At the MACE-MPA-0 (machine-learned potential) level, lithium bismuthate [R-3c] shows a volume of 12.5 A^3/atom.

According to GLLB-SC, GeSiN2O [Cm] (under uniaxial strain of +1.5% in the [010] direction) has a calculated min. direct gap of 5.454 eV.

At the PBE+U level, GaFeTlF6 [P4_2nm] shows a formation enthalpy of -2.56 eV atom⁻¹.

At the optB88-vdW level, Sn2CGe [R3m] ([1-100] axis strained by +2%, remaining dimensions unchanged) shows a N(E) within ~0.2 eV of EF of 0.183 states/eV per atom and a mean Fermi speed of 4.347 10⁵ m/s.

At the r²SCAN level, AgCoErB2 [I-4m2] shows a net spin moment of 0.81 Bohr magnetons per atom.

According to PBE, hafnium diselenide [P4_2/nmc] (at 0.5 gigapascals) has a volume of 23.8 A^3/atom.

At the GW (G₀W₀@LDA) level, zinc blende silicon carbide shows a calculated band gap of 2.27 eV. In the lab, it shows a band gap of 2.4 eV (3C, 300 K).

According to r²SCAN, Nb2TaAsO10 [Pm] (under uniaxial strain of -3% in the [010] direction) has a volume of 13.1 A^3/atom.

At the vdW-DF-cx level, ordered WS1.25Te0.75 [P3m1] (under uniaxial strain of +2% in the [1-100] direction) shows a strain energy per atom of 3.622 meV/atom and a uniaxial normal stress (compression negative) of 3.330 GPa.

At the PBEsol level, Li2AuAsSe4 [P-42m] (at the lattice parameters of AuLi2AsS4) shows an average nearest-neighbor distance of 2.345 angstrom and an average Se-site bond length (4 nearest neighbors) of 2.367 angstrom.

According to PBE, Na3NbSe4 [I-43m] has a volume of 26.5 A^3/atom.

At the PBEsol level, GeSi2 [P-3m1] ((0001)-plane biaxial strain: +2%) (remark: without LO-TO splitting) shows an ω_max(Γ) of 482 cm-1.